Crystal	Space group	Method	11 component of the elastic stiffness tensor in Voigt notation [GPa]	12 component of the elastic stiffness tensor in Voigt notation [GPa]	13 component of the elastic stiffness tensor in Voigt notation [GPa]	22 component of the elastic stiffness tensor in Voigt notation [GPa]	23 component of the elastic stiffness tensor in Voigt notation [GPa]	33 component of the elastic stiffness tensor in Voigt notation [GPa]
orthorhombic SrZn2O3	#71	r2SCAN meta-GGA	193	85.4	75.1	200	126	259
orthorhombic RhGeTe	#61	r2SCAN meta-GGA	268	68.5	52.7	240	61.1	203